A neutral Sb vacancy in Pd3Sb2S2 [I213] (28-atom cell) was studied in MS1, where its electronic density of states near the Fermi level (within about 0.4 eV) equals 0.296 states/eV per atom.

A (001)-oriented slab of Co1 Ge1 Mo1 (thickness: approx. 14 Å, indexing: ordered cell, substitution: Hf for outermost Mo) was studied in r²SCAN (remark: doubtful: the cells may be in different spin or electronic states, so their differences needn't come from the stated change), where its magnetic moment equals 0.32 μB per atom.